Within DLPNO-CCSD(T)/CBS//B3LYP-D4 plus ωB97M-V/SMD solvation, the aqueous cleavage of the Si-O bond of Si(CH3)2-O in the ring Si(CH3)2O(SiH2O) (a cluster model of a low-k organosilicate) by OH⁻ (3 further explicit waters, etchant at 1 mol/L, direct path with no adduct) (remark: this method missed its lab check) is found to have a largest free energy barrier at 25 °C measured from the reactants or any preceding minimum of 39.8 kJ mol⁻¹ and a log10 of the reaction rate per bond in 1/s from the Eyring equation at 25 °C with 1 M etchant of 5.8.
Within rev-vdW-DF2, Pd in place of one Ta atom 4.6 Å below the Ta(110) surface (remark: this method missed its lab check on pure metals) is found to have a substitution energy E_sub (Pd on the Ta site, elemental solid reference states) of -0.81 eV.
Within r2SCAN+rVV10//rev-vdW-DF2, AlH(CH₃)₂* → AlH(CH₃)* + CH₃* over IrAl(110) terminated by Al and Ir, Cl precoverage 7.8 nm⁻² (1.02 nm² cell) (remark: this method puts whole depositions too far uphill; an adsorbed state may be short-lived; it may split as it lands; the layer rearranges into a higher form than its reference, and a lower one may exist) is found to have a surface reaction energy ΔE, each adsorbate in its own cell of -0.64 eV.
Within r2SCAN on HSE06 geometries, scandium replacing zirconium in monoclinic ZrO₂ (space group P2₁/c) (charge 0, spin 1/2, about C1 symmetry, nucleus: O with 2 Zr at 2.17 to 2.26 Å and 1 Sc at 2.20 Å, with the most spin) (remark: a lower, rearranged state exists) is found to have a CQ(¹⁷O) of -12.5 MHz and a spin-up minus spin-down electron count in the atom's Voronoi cell of 0.723 electrons.
Within r2SCAN+rVV10, a ZrS₂ monolayer capped by ZrSSe (S-Zr-Se from the bottom), with the cap layer shifted 5/6 of the long in-plane cell diagonal from AbC CbA stacking (sites lettered from the bottom, anions in capitals, strained to a common lattice, AbC AcB is at 1/3) (remark: not checked against measurements) is found to have a total energy minus that of the AbC AcB-stacked structure of 36.94 meV per unit cell, an interlayer spacing d (between the facing atomic planes) of 3.341 Å and a potential step ΔV (upper minus lower vacuum) of -56.9 mV.
The recoil ejection of HfF4 from the surface of non-crystalline HfO₂ bearing 6.7 OH nm⁻², then with F in place of OH at 6.7 nm⁻² (kick along the outward normal to the group HfF4 as a whole with ligands that it shared with its neighbours, which has 2 Hf-O and 3 F-Hf bonds to the surface and whose Hf lies 1.90 Å below the highest atom, 1.19 nm² cell at 0 K) was studied in RPBE on r2SCAN geometries (remark: not checked against measurements; a learned potential made the glass), where its E_removal (neutral HfF₄ to infinite separation, unrelaxed) equals 10.24 eV.
Si-rich a-SiN:H (13% H) containing one added Co atom (charge +1, Fermi level at mid-gap, mean over cells' lowest sites) was studied in HSE06 on r2SCAN geometries (remark: not checked against measurements; the glass is a bond-switching model; the glass settled further in some cells; this method may prefer other sites), where its dissolution energy with respect to a free Co atom equals -2.11 eV.
Within PBEsol + non-self-consistent spin-orbit coupling on rescaled r2SCAN geometries, a free-standing 1.12 nm thick (0001) film of Re (space group P63/mmc) (5 atomic layers) is found to have a DOS at EF of 0.778 states/(eV atom).